Simulation summary

Crystal, Symmetry, Case, Method, Result
GaTe, -, "sheet, +0.75% biaxial strain in its plane", DFT-PBE, VBM depth below vacuum 5.29 eV
PbGeSeS3, "P1, no. 1", on the lattice of SnGeSeS3, HSE06@PBE, calculated band gap 1.43 eV